Calculated properties

[LAK] Zr6Al2P (P-62m, No. 189) (remark: doubtful: it includes the strain energy of another functional's geometry): energy of formation = -0.67 eV per atom
[HSE06 hybrid DFT] Na4LiRuO4 (C2, No. 5): volume = 13.5 Å³ per atom
[HSE06 hybrid DFT] MgYPdAu, film with its surfaces parallel to the (110) planes, approx. thickness 12 Å, Cu instead of the outermost Au: calculated band gap = 0.00 eV
[DFT (PBEsol)] FePtPdNi (R3m, No. 160), (11-20) slab, thickness t = 8.0 Å: density of states within about 0.2 eV of the Fermi level = 1.248 states/eV per atom, spin polarisation near the Fermi level = -62.32 %, largest spin moment on one atom = 3.121 μB
[PET-OMat-S (machine-learned potential)] HgZn3S3Te (P3m1, No. 156) (remark: without LO-TO splitting): top optical phonon = 308 cm⁻¹
[DD-r2SCANH] Rb2LiLuCl6 (Fm-3m, No. 225), S_{Cl}, sublattice concentration 1/24 (remark: doubtful): calculated widest gap near the Fermi level = 3.934 eV
[PBEsol+U] SrCuInS3 (P21/m, No. 11), (010) slab, thickness t = 7.8 Å: ionization potential = 5.12 eV
[HSE12] Sc3Cu3SiGe2 (P31m), Zn substituting for Cu, 1 in 9: density of states within about 0.4 eV of the Fermi level = 0.148 states/eV per atom
[r2SCAN meta-GGA] Hf5Fe4Al (P4/mmm, No. 123), Ti_{Hf} (site 1 of 3), sublattice concentration 1/20: density of states within about 0.4 eV of the Fermi level = 0.457 states/eV per atom, spin polarisation near the Fermi level = 35.37 %, net spin moment of the cell = 4.892 μB, largest spin moment on one atom = 1.209 μB
[DFT-LDA] Mg2LaZn2 (I4/mmm, No. 139) (remark: doubtful: it includes the strain energy of another functional's geometry): energy of formation = -0.20 eV per atom
[r2SCAN meta-GGA] NaBa3SbO6 (R-3c, No. 167), V_{Sb}^0, 44 atoms per supercell: net spin moment of the cell = 5 μB, largest spin moment on one atom = 0.769 μB
[DFT (PBEsol)] NaMn3O6 (C2/m, No. 12): elastic Debye temperature = 395.2 K
[r2SCAN+D3(BJ)] Pt2STe3 (C2/m), sheet, 2 layers: ionization potential = 4.67 eV
[HSE06 hybrid DFT] Ca2AgGaN (P21/m, No. 11), (001) slab, thickness t = 22.1 Å: calculated band gap = 0.00 eV
[HSE06 hybrid DFT] RbNiBr3 (P63/mmc, No. 194), (10-10) slab, thickness t = 6.3 Å (remark: not the ground state): electron affinity = 2.77 eV
[OFR2] Nb6CrGa2 (P31m, No. 157), Cd_{Ga}, sublattice concentration 1/6 (remark: doubtful: it includes the strain energy of another functional's geometry): substitution energy = 2.10 eV
[DFT (PBEsol)] Sc3Zn2Ga (P4/mmm): lowest optical phonon at the zone centre (negative if imaginary) = 110.8 cm⁻¹
[HSE06 hybrid DFT] RuTlOCl4 (C2/m, No. 12): density of states within about 0.2 eV of the Fermi level = 0.276 states/eV per atom
[HSE06 hybrid DFT] BeCdSi2As4 (I-4), Au substituting for Cd, 1 in 4: calculated widest gap near the Fermi level = 1.430 eV, calculated gap between filled and empty levels = 0.000 eV
[r2SCAN meta-GGA] NaLiScSbS4 (P2/m, No. 10): elastic Debye temperature = 388.8 K
[DFT-LDA] TiVGe (I4/mmm), (001) surface, 6.9 Å film: density of states within about 0.2 eV of the Fermi level = 0.860 states/eV per atom
[DFT (PBEsol)] Cd4SSe3 (Amm2, No. 38): bulk modulus = 55 GPa
[DFT-LDA] Zr3GaO (Cmcm, No. 63): density of states within about 0.2 eV of the Fermi level = 0.546 states/eV per atom
[HSE06 hybrid DFT] AgAlGeSe4 (I-4, No. 82), Cl_{Se}, sublattice concentration 1/20: substitution energy = 0.08 eV